Computed values

When HfI4 adsorbed on amorphous Si3N4 with 4.3 NH2 and 4.3 NH per 100 Å² of surface (1.16 nm² of surface per supercell) is calculated with transition-state theory on r²SCAN+rVV10 (remark: not checked against measurements; includes a surface proton's move; one patch of a glass that a learned potential made; the slab has a lower form), the Ea(molecular desorption, 250 °C) in the Arrhenius rate law is 2.16 eV, the log10 of the pre-exponential factor for molecular desorption in s⁻¹ at 250 °C is 18.4, the log10 of the rate constant for non-dissociative desorption in s⁻¹ at 150 °C is -7.3, the log10 of the rate constant for non-dissociative desorption in s⁻¹ at 250 °C is -2.4, the log10 of the rate constant for non-dissociative desorption in s⁻¹ at 350 °C is 1.0 and the log10 of the rate constant for non-dissociative desorption in s⁻¹ at 450 °C is 3.4.

When (cyclopentadienyl)tris(dimethylamido)hafnium adsorbed on a full inhibitor layer of hexanethiol (bound by HexSH + OH* → C6H13S* + H2O; 4.2 per nm²), less one molecule per cell, on amorphous HfO2 with 6.7 OH per nm² (1.19 nm² cell) is calculated with transition-state theory on r²SCAN+rVV10 (remark: not checked against measurements; one patch of a glass that a learned potential made; the reference layer relaxed to a lower form; with estimated vibrations), the Ea(molecular desorption, 250 °C) in the Arrhenius rate law is 0.79 eV, the log10 of the pre-exponential factor for molecular desorption in s⁻¹ at 250 °C is 19.1, the log10 of the rate constant for non-dissociative desorption in s⁻¹ at 150 °C is 9.7, the log10 of the rate constant for non-dissociative desorption in s⁻¹ at 250 °C is 11.5 and the log10 of the rate constant for non-dissociative desorption in s⁻¹ at 350 °C is 12.7.

We ran transition-state theory on rev-vdW-DF2//r²SCAN+rVV10 on Mo(C6H6)2 adsorbed on a full inhibitor layer of (dimethylamino)trimethylsilane (bound by SiMe3(NMe2) + H* → SiC3H9* + C2H7N; 2.8 per nm²), less one molecule per cell, on OH-terminated amorphous SiO2 (4.1 OH nm⁻²) (1.45 nm² of surface per supercell) (remark: not checked against measurements; a structure isn't fully relaxed; one patch of a glass that a learned potential made; the slab has a lower form; with estimated vibrations) and found that its Ea(molecular desorption, 250 °C) in the Arrhenius rate law is 0.53 eV, its log10 of the rate constant for non-dissociative desorption in s⁻¹ at 150 °C is 10.1, its log10 of the rate constant for non-dissociative desorption in s⁻¹ at 250 °C is 11.4 and its log10 of the rate constant for non-dissociative desorption in s⁻¹ at 350 °C is 12.2.

We ran transition-state theory on r²SCAN+rVV10 on (cyclopentadienyl)trimethoxohafnium adsorbed on clean (0001) surface of cobalt (0.84 nm² of surface per supercell) (remark: crowded by its periodic images) and found that its Ea(molecular desorption, 250 °C) in the Arrhenius rate law is 2.00 eV, its log10 of the pre-exponential factor for molecular desorption in s⁻¹ at 250 °C is 21.2, its log10 of the rate constant for non-dissociative desorption in s⁻¹ at 150 °C is -2.6, its log10 of the rate constant for non-dissociative desorption in s⁻¹ at 250 °C is 2.0, its log10 of the rate constant for non-dissociative desorption in s⁻¹ at 350 °C is 5.1 and its log10 of the rate constant for non-dissociative desorption in s⁻¹ at 450 °C is 7.2.

We ran transition-state theory on optB88-vdW//r²SCAN+rVV10 on HfI4 adsorbed on a full inhibitor layer of butanethiol (bound by BuSH → C4H9S* + ½ H2; 6.1 per nm²), less one molecule per cell, on clean (111) surface of copper (1.48 nm² of surface per supercell) (remark: not checked against measurements; with estimated vibrations) and found that its Ea(molecular desorption, 250 °C) in the Arrhenius rate law is 0.71 eV, its log10 of the rate constant for non-dissociative desorption in s⁻¹ at 150 °C is 9.3, its log10 of the rate constant for non-dissociative desorption in s⁻¹ at 250 °C is 10.9 and its log10 of the rate constant for non-dissociative desorption in s⁻¹ at 350 °C is 12.0.

We ran transition-state theory on rev-vdW-DF2//r²SCAN+rVV10 on tetrakis(tert-butoxo)hafnium adsorbed on clean (110) surface of molybdenum (1.54 nm² of surface per supercell) (remark: this method missed its lab check on desorption) and found that its Ea(molecular desorption, 250 °C) in the Arrhenius rate law is 2.67 eV, its log10 of the rate constant for non-dissociative desorption in s⁻¹ at 150 °C is -8.0, its log10 of the rate constant for non-dissociative desorption in s⁻¹ at 250 °C is -1.8, its log10 of the rate constant for non-dissociative desorption in s⁻¹ at 350 °C is 2.3 and its log10 of the rate constant for non-dissociative desorption in s⁻¹ at 450 °C is 5.2.

We ran transition-state theory on optB88-vdW//r²SCAN+rVV10 on (2,4-dimethylpentadienyl)(ethylcyclopentadienyl)ruthenium adsorbed on Cu2O(100) with 5.6 bridging OH per nm² (a model of copper's native oxide) (1.43 nm² cell) (remark: not checked against measurements; crowded by its periodic images) and found that its Ea(molecular desorption, 250 °C) in the Arrhenius rate law is 1.08 eV, its log10 of the rate constant for non-dissociative desorption in s⁻¹ at 150 °C is 5.0, its log10 of the rate constant for non-dissociative desorption in s⁻¹ at 250 °C is 7.5, its log10 of the rate constant for non-dissociative desorption in s⁻¹ at 350 °C is 9.1 and its log10 of the rate constant for non-dissociative desorption in s⁻¹ at 450 °C is 10.3.

We ran transition-state theory on optB88-vdW//r²SCAN+rVV10 on HfCl4 adsorbed on a full inhibitor layer of acetylacetone (enol) (bound by Hacac + OH* → C5H7O2* + H2O; 3.0 per nm²), less one molecule per cell, on m-ZrO2(-111) hydroxylated with 4.5 bridging OH nm⁻² (1.33 nm² of surface per supercell) (remark: not checked against measurements; the reference layer relaxed to a lower form; with estimated vibrations) and found that its Ea(molecular desorption, 250 °C) in the Arrhenius rate law is 1.88 eV, its log10 of the rate constant for non-dissociative desorption in s⁻¹ at 150 °C is -5.1, its log10 of the rate constant for non-dissociative desorption in s⁻¹ at 250 °C is -0.8 and its log10 of the rate constant for non-dissociative desorption in s⁻¹ at 350 °C is 2.1.

We ran transition-state theory on rev-vdW-DF2//r²SCAN+rVV10 on (cyclopentadienyl)tris(dimethylamido)zirconium adsorbed on a full inhibitor layer of aniline (bound by aniline → C6H6N* + ½ H2; 2.0 per nm²) on clean (110) surface of tungsten (1.48 nm² of surface per supercell) (remark: not checked against measurements; its electronic state is in doubt; with estimated vibrations) and found that its Ea(molecular desorption, 250 °C) in the Arrhenius rate law is 0.85 eV, its log10 of the rate constant for non-dissociative desorption in s⁻¹ at 150 °C is 8.9, its log10 of the rate constant for non-dissociative desorption in s⁻¹ at 250 °C is 10.9 and its log10 of the rate constant for non-dissociative desorption in s⁻¹ at 350 °C is 12.2.

When MoCl5 adsorbed on a full inhibitor layer of bis(dimethylamino)dimethylsilane (bound by SiMe2(NMe2)2 + H* → SiC4H12N* + C2H7N; 1.8 per nm²), less one molecule per cell, on OH-terminated amorphous Al2O3 (7.2 OH nm⁻²) (1.11 nm² of surface per supercell) is calculated with transition-state theory on HSE06-D3(BJ)//r²SCAN+rVV10 (remark: not checked against measurements; one patch of a glass that a learned potential made; the slab has a lower form; with estimated vibrations), the Ea(molecular desorption, 400 °C) in the Arrhenius rate law is 1.81 eV, the log10 of the rate constant for non-dissociative desorption in s⁻¹ at 250 °C is 0.4, the log10 of the rate constant for non-dissociative desorption in s⁻¹ at 400 °C is 4.4 and the log10 of the rate constant for non-dissociative desorption in s⁻¹ at 550 °C is 6.8.

We ran transition-state theory on HSE06-D3(BJ)//r²SCAN+rVV10 on HfCl4 adsorbed on a full inhibitor layer of 3-hexyne (bound by hexyne + H* → C6H11*; 2.7 per nm²), less one molecule per cell, on OH-terminated amorphous TiO2 (4.1 OH nm⁻²) (1.46 nm² of surface per supercell) (remark: not checked against measurements; one patch of a glass that a learned potential made; with estimated vibrations) and found that its Ea(molecular desorption, 250 °C) in the Arrhenius rate law is 2.44 eV, its log10 of the rate constant for non-dissociative desorption in s⁻¹ at 150 °C is -12.2, its log10 of the rate constant for non-dissociative desorption in s⁻¹ at 250 °C is -6.7 and its log10 of the rate constant for non-dissociative desorption in s⁻¹ at 350 °C is -2.9.

When MoCl5 adsorbed on a full inhibitor layer of aniline (bound by aniline → C6H6N* + H*; 2.7 per nm²), less one molecule per cell, on clean NiSi(010) (Pnma setting, b the shortest axis) (1.13 nm² of surface per supercell) is calculated with transition-state theory on optB88-vdW//r²SCAN+rVV10 (remark: not checked against measurements; the slab has a lower form; with estimated vibrations), the Ea(molecular desorption, 400 °C) in the Arrhenius rate law is 2.74 eV, the log10 of the rate constant for non-dissociative desorption in s⁻¹ at 250 °C is -8.9, the log10 of the rate constant for non-dissociative desorption in s⁻¹ at 400 °C is -3.0 and the log10 of the rate constant for non-dissociative desorption in s⁻¹ at 550 °C is 0.7.